Simulation summary

CN5Nb4Ti2 (P1), neutral V_Nb (site 1 of 4), 36-atom cell by BEEF-vdW -> electronic density of states near the Fermi level (within about 0.4 eV) 0.389 states/eV per atom
Mg3Zr4 (P63/m), Al_Mg, 1 in 12 by DFT-LDA -> electronic density of states near the Fermi level (within about 0.4 eV) 0.850 states/eV per atom
Cu2In2PdPtZr2 (P-4m2), neutral Zr_Pd, 32-atom cell by DFT (PBEsol) -> electronic density of states near the Fermi level (within about 0.4 eV) 0.539 states/eV per atom
Cu3BiS4 (I-42m), Co substituting for Cu (site 1 of 2), 16.7% Co by DFT (r2SCAN) -> electronic density of states near the Fermi level (within about 0.4 eV) 0.541 states/eV per atom
CaIr4Si4Zr (P4/mmm), Pd_Ir, 1 in 12 by hybrid DFT (HSE06) -> electronic density of states near the Fermi level (within about 0.4 eV) 0.230 states/eV per atom
Ag2Au7In2 (C2/m) by r2SCAN+SOC -> electronic density of states near the Fermi level (within about 0.4 eV) 0.286 states/eV per atom
Co3Fe3Ni (P1) by AM05 -> electronic density of states near the Fermi level (within about 0.4 eV) 1.034 states/eV per atom, near-E_F spin polarization -54.73 %, maximum spin magnetic moment on a single atom 2.564 μB
CGa6Zr10 (P-31m), neutral B_i, 34-atom cell by HISS -> electronic density of states near the Fermi level (within about 0.4 eV) 0.512 states/eV per atom
Co8MoTaTi2 (Pmm2), Hf_Ti (next to 12 Co, 2 Ta and 2 Ti), 1 in 4 by vdW-DF2 -> electronic density of states near the Fermi level (within about 0.4 eV) 1.603 states/eV per atom, near-E_F spin polarization -7.50 %, total spin moment per cell 4.093 μB, maximum spin magnetic moment on a single atom 0.312 μB
Si4Ta3TiZr (P21) by HSE12s -> electronic density of states near the Fermi level (within about 0.4 eV) 0.301 states/eV per atom, ΔH_mix relative to Ti2Ta3Si4 (P21/c) and Zr2Ta3Si4 (P21/c) 5.543 meV/atom
Cr2Te4Zn (Fd-3m), neutral V_Cr, 28-atom cell by DFT (PBEsol) -> electronic density of states near the Fermi level (within about 0.4 eV) 0.366 states/eV per atom, near-E_F spin polarization 34.89 %, total spin moment per cell 19.15 μB, maximum spin magnetic moment on a single atom 3.025 μB
GeS2Sc6Te3 (C2) by DFT-LDA -> electronic density of states near the Fermi level (within about 0.4 eV) 0.519 states/eV per atom
BaGa3Ir2 (Cmcm), In_Ga (6-fold site), 1 in 12 by WC -> electronic density of states near the Fermi level (within about 0.4 eV) 0.438 states/eV per atom
AlB2-type YB2 (P6/mmm), Ag substituting for Y, 1 in 8 by rMS-RPBEl -> electronic density of states near the Fermi level (within about 0.4 eV) 0.263 states/eV per atom
Nb3Se4 (P63/m) by WC -> electronic density of states near the Fermi level (within about 0.4 eV) 0.472 states/eV per atom
Mg2Ni3As (P63/mmc) by DFT (PBEsol) -> electronic density of states near the Fermi level (within about 0.4 eV) 0.521 states/eV per atom
Ga4Mn7NiV4 (P-43m) by DFT (r2SCAN) (remark: doubtful) -> electronic density of states near the Fermi level (within about 0.4 eV) 0.610 states/eV per atom, near-E_F spin polarization -13.64 %, maximum spin magnetic moment on a single atom 3.321 μB, ΔH_mix relative to VMn2Ga (Fm-3m) and VNi2Ga (Fm-3m) 21.16 meV/atom
ordered Pd2ZnSn0.5Ge0.5 (P4/mmm) by optB88-vdW -> electronic density of states near the Fermi level (within about 0.4 eV) 0.370 states/eV per atom
C4Hf3Nb (Cmmm), neutral C_i, 32-atom cell by OFR2 -> electronic density of states near the Fermi level (within about 0.4 eV) 0.229 states/eV per atom
CaFeIrP2 (I-4m2), neutral V_P, 25-atom cell by DFT-LDA -> electronic density of states near the Fermi level (within about 0.4 eV) 0.508 states/eV per atom
Ru6ZnSi5 (C2/m) by DFT (PBEsol) -> electronic density of states near the Fermi level (within about 0.4 eV) 0.337 states/eV per atom
ordered Hf0.5Ti0.5Ge0.25Si1.75 (C2), neutral V_Si (next to 1 Ge, 3 Hf, 4 Si and 2 Ti), 24-atom cell by r2SCAN+SOC -> electronic density of states near the Fermi level (within about 0.4 eV) 0.432 states/eV per atom
MgNiIn5 (P4/mmm), Ag substituting for Mg, 1 in 4 by DFT (r2SCAN) -> electronic density of states near the Fermi level (within about 0.4 eV) 0.413 states/eV per atom
MgPdSrZn (R3m) by HSE12s -> electronic density of states near the Fermi level (within about 0.4 eV) 0.440 states/eV per atom
AlB7P6As2 (P3m1), neutral B-on-P antisite (site 1 of 6), 48-atom cell by GFN1-xTB (tight binding) -> electronic density of states near the Fermi level (within about 0.4 eV) 0.073 states/eV per atom
Sc6SiSn2 (P31m) by DFT (r2SCAN) -> electronic density of states near the Fermi level (within about 0.4 eV) 1.156 states/eV per atom
HfTi4Se5Te5 (P3m1), neutral Ti vacancy (site 2 of 4), 45-atom cell by rev-vdW-DF2 -> electronic density of states near the Fermi level (within about 0.4 eV) 0.528 states/eV per atom
Ba5InSi2 (I4/mcm), neutral V_Si, 32-atom cell by hybrid DFT (HSE06) -> electronic density of states near the Fermi level (within about 0.4 eV) 0.620 states/eV per atom
S7SbTa4 (P-6m2), middle pair by HSE03+SOC -> electronic density of states near the Fermi level (within about 0.4 eV) 0.405 states/eV per atom
Au8Sn (I4/mmm) by MS1 -> electronic density of states near the Fermi level (within about 0.4 eV) 0.331 states/eV per atom
AgY5Zn2 (Fmmm), neutral V_Y (15-fold site), 32-atom cell by DFT (PBEsol) -> electronic density of states near the Fermi level (within about 0.4 eV) 1.184 states/eV per atom
Ag2Al2Cu3 (P3m1) by DFT (PBEsol) -> electronic density of states near the Fermi level (within about 0.4 eV) 0.242 states/eV per atom